| Formula | Space group | System | Method | Energy relative to the P21 order [meV/atom] |
|---|---|---|---|---|
| GeSiO4 | P1 | C2 order with 25% unlike pairs | GGA-PBE | -22.56 |